First-principles data

[PBEsol ΔSCF on r2SCAN+rVV10 geometries] clean a-InGaZnO4 slab, surface Ga atom (bonded to H and 3 O; 1.9 Å below the adsorbate-free surface's top heavy atom) beside reacted SiH3(NMe2) (split into C2H8NSi (on O and Zn) and H (on Ga)), 0.86 nm⁻² coverage (remark: its lab check passed, but had no case like this; one small patch, and a learned potential made the glass; its calibration, in a metal, may not carry over; other products may be lower): core-level Ga 2p3/2 binding energy (from the vacuum level of the adsorbate-free surface, calibrated to one measured line) = 1122.74 eV